Computed values

Q: What does r²SCAN give for orthorhombic SrBaTe4O12 in Amm2, no. 38?
A: The harmonic mean of the directional hole effective masses is 2.163 m_e and the frequency of the highest optical mode at Γ in the computed cell is 813.2 cm^-1.